| crystal | symmetry | system | method | remark | result |
|---|---|---|---|---|---|
| N on O's site near the interface of amorphous Al2O3 on amorphous InGaZn4O7 | - | 6.4 Å into the amorphous InGaZn4O7 from interface 1 | r²SCAN | one site in one model; one charge is only metastable; the glass itself may hold the carrier; includes a wider rearrangement of the stack; the same calculation in HSE06 missed its lab check | (+4/+3) charge transition level above the VBM of amorphous InGaZn$_4$O$_7$ -0.02 eV |
| reaction Ir(hfac)(CO)* → Ir(hfac)* + CO* on Ir(100) | - | hfac: hexafluoroacetylacetonate | harmonic transition-state theory on RPBE//rev-vdW-DF2 | the barrier may be far too high, as the path may not begin at the reactant's lowest pose | log10 of the reverse rate coefficient in s⁻¹ per surface site at 300 °C, for unit coverages of the reacting species 10.1 |
| reaction HCOOH* + F* → HCOO* + HF* on Mo(321) precovered with 10.8 F per nm² | - | 1.11 nm² of surface per periodic cell | optB88-vdW//rev-vdW-DF2 | not checked against measurements | ΔE$_r$ (each adsorbed species calculated separately) 0.17 eV |
| monoclinic ZrO$_2$ | No. 14 | Cl$_{\mathrm{O}}$–Va$_{\mathrm{O}}$ complex, charge +2, spin 1/2, on the O site with 3 Zr at a mean 2.09 Å and the O site with 3 Zr at a mean 2.09 Å, about C1 symmetry, nucleus: Zr with 6 O at 2.03 to 2.29 Å and 1 Cl at 2.55 Å, 6.07 Å from the atom with the most spin | DD-PBE0 on HSE06 geometries | not checked against measurements | C$_Q$(⁹¹Zr) -38.2 MHz |
| diffusion of the pair of substitutional S and a vacancy on Ni sites along the (011) twin boundary in MnP-type NiSi | - | - | r²SCAN | not checked against measurements | E$_{seg}$ relative to the same defect in bulk NiSi (negative = bound) -0.75 eV |
| Co(0001) without adsorbates | - | recoil ejection of Co from the surface, Co PKA (outermost, 9 Co–Co bonds to the surface), E$_{PKA}$ = 6.708 eV at 0° to the outward normal, 0.63 nm² cell, 0 K, 1 trajectory | r²SCAN molecular dynamics | - | potential energy change at 108.7 fs 5.55 eV; potential energy change at 140.84 fs 5.77 eV; potential energy change at 175.39 fs 5.99 eV |
| thermal ALD cycle Co$_2$(CO)$_8$ → purge → SiH$_3$CH$_3$ → purge for CoSi$_2$ on the Co/Si-terminated (110) surface of CoSi$_2$ | - | doses: 10 Pa for 2 s then 100 Pa for 10 s, with 5 s purges | a mean-field microkinetic model on r²SCAN+rVV10//rev-vdW-DF2 (worse than guessing on published processes) | this model missed its lab check; growth from the precursor alone may be false; the model has no sink for the precursor's carbon, so any that stays limits growth; saturation is unsure, as dense layers rebuild the surface; unlimited, CVD-like growth from an endless supply of gas, off the film's composition, with solid C favoured | net growth per cycle (GPC) of Co at 200 °C 0.82 atoms/nm²; net growth per cycle (GPC) of Si at 200 °C 0.00 atoms/nm²; net growth per cycle (GPC) of Co at 300 °C 0.15 atoms/nm²; net growth per cycle (GPC) of Si at 300 °C 0.00 atoms/nm² |
| GaEt3 adsorbed on bare AlN(10-10) | - | undissociated, 1.08 molecules/nm² | r²SCAN+rVV10 | not checked against measurements; at best metastable, as a reacted form is lower in r2SCAN+rVV10 | adsorption energy E$_{ads}$ (negative = exothermic) -2.82 eV |
| wurtzite GaN | P63mc | B on Ga's site next to Li on Ga's site, charge -1, C1 symmetry, local vibrational mode: the 6th highest of 9, in a phonon gap | r²SCAN | its lab check passed, but had no case like this | harmonic frequency 437 cm⁻¹; ω$_{harm}$ (defect B: ¹¹B → ¹⁰B) 442 cm⁻¹; harmonic wavenumber after ¹⁴N → ¹⁵N isotope substitution at an N site 1.60 Å from the defect B atom 433 cm⁻¹ |
| hydroxylated α-cristobalite SiO$_2$(101) (single silanols, 4.9 OH/nm²) | - | C atom (in C6H20HfN3O3Zr; bonded to 3 H and N; one of 6 alike) of the adsorbed product of the step Hf-O-H* + Zr(NMe2)4 → Hf-O-Zr(NMe2)3* + HNMe2 (earlier: HfCl4 binds at O-H and loses Cl as HCl, then H2O replaces the grafted group's Cl with OH, releasing HCl (three times)), coverage = 0.61/nm2 | PBEsol ΔSCF on r²SCAN+rVV10 geometries | not checked against measurements; the product may have lower forms | C 1s XPS binding-energy shift referenced to the 8-atom mean for C bonded to 3 H and N in gaseous Zr[N(CH3)2]4 -0.16 eV |
| Ru$_2$Al$_3$ | No. 139 | randomly placed interstitial C atoms, 6.0 defects per 100 lattice sites, static lattice, directionally averaged | r²SCAN + Kubo-Greenwood on PBEsol geometries | not checked against measurements | residual resistivity ρ$_0$ 187 μΩ·cm; ratio of residual resistivity ρ$_0$ to defect content 31 μΩ cm per % of sites |
| a-HfO$_2$ on a-In$_2$O$_3$ | - | added N atom (bonded to 2 In at 2.08 to 2.11 Å and 2 Hf at 2.12 to 2.20 Å; 0.3 Å into the amorphous In2O3 from the interface) at an O vacancy with 2 N in place of 2 O beside it (charge +2; 0.6 Å into the amorphous In2O3 from the interface) in a stack | r²SCAN ΔSCF on HSE06 geometries | atoms' shifts narrowly missed their lab check; one small model of the interface; includes a wider rearrangement of the stack | N 1s BE vs. amorphous In$_2$O$_3$ VBM (calibrated to one measured line) 394.22 eV |